Simulation summary

With r2SCAN, we obtain for a Ga atom (bonded to 4 O; 3.54 Å from the defect) at an O vacancy (charge 0; the missing O was bonded to 3 In; nearest metals In at 1.7 Å, In at 2.1 Å, In at 2.4 Å, Ga at 2.9 Å and Ga at 3.5 Å) in a-InGaZnO₄ cooled at a rate of 3 × 10¹² K/s (remark: such values missed their lab check; a learned potential made the glass; the sign means little, as η is near 1) a ⁷¹Ga C_Q of 22.0 MHz and an asymmetry parameter η of the electric field gradient tensor of 0.96.
With r2SCAN, we obtain for a Ga atom (bonded to 5 O at 1.86 to 2.01 Å) in non-crystalline Ga₂O₃ (defect-free, quenched sample 4) (remark: such values missed their lab check; a learned potential made the glass; the sign means little, as η is near 1) a ⁷¹Ga C_Q of -3.3 MHz and an asymmetry parameter η of the electric field gradient tensor of 0.99.
Calculations on a Ga atom (bonded to 4 O at 1.80 to 1.90 Å) in amorphous InGaZnO_x (In/Ga/Zn molar ratio 1/3/6) (defect-free, quenched sample 4) with r²SCAN with semicore states (remark: such values missed their lab check; a learned potential made the glass) yield a ⁷¹Ga C_Q of -15.2 MHz.
With HSE06 on r²SCAN geometries, we obtain for a Ga atom (bonded to 4 O; 3.42 Å from the defect) at an O vacancy (charge +2; the missing O was bonded to 3 Ga; nearest metals Ga at 1.7 Å, Ga at 1.9 Å, Zn at 3.1 Å, Zn at 3.3 Å and Ga at 3.4 Å) in amorphous InGaZnO_x (In/Ga/Zn molar ratio 1/3/2) (remark: such values missed their lab check; a learned potential made the glass; includes a lasting rearrangement of the glass) a ⁷¹Ga C_Q of -11.2 MHz.
Calculations on a Ga atom (bonded to 5 O; to 4 O without the defect; 2.66 Å from the defect) at interstitial H (charge +1; as a hydroxyl; nearest metals In at 2.7 Å, Ga at 2.7 Å, In at 2.7 Å, Ga at 2.8 Å and In at 2.9 Å) in amorphous In-Ga mixed oxide with a molar In-to-Ga ratio of 1:1 with HSE06 on r²SCAN geometries (remark: such values missed their lab check; a learned potential made the glass; includes a lasting rearrangement of the glass) yield a ⁷¹Ga C_Q of -11.9 MHz.
Calculations on a Ga atom (bonded to 5 O; 3.74 Å from the defect) at an O vacancy (charge 0; the missing O was bonded to 1 In and 2 Ga; nearest metals Ga at 1.3 Å, Ga at 1.6 Å, In at 2.2 Å, In at 3.4 Å and Ga at 3.4 Å) in amorphous InGaZnO_x (In/Ga/Zn molar ratio 1/4/1) with HSE06 on r²SCAN geometries (remark: such values missed their lab check; a learned potential made the glass) yield a ⁷¹Ga C_Q of -10.2 MHz.
Calculations on a Ga atom (bonded to 4 O; 3.00 Å from the defect) at an O vacancy holding one H (charge +1; as H on metal; the missing O was bonded to 4 Zn; nearest metals Zn at 1.8 Å, Zn at 2.0 Å, Zn at 2.5 Å, Zn at 3.0 Å and Ga at 3.0 Å) in amorphous Ga-Zn oxide (Ga:Zn = 1:2) with LAK on r²SCAN geometries (remark: such values missed their lab check; a learned potential made the glass) yield a ⁷¹Ga C_Q of -14.4 MHz.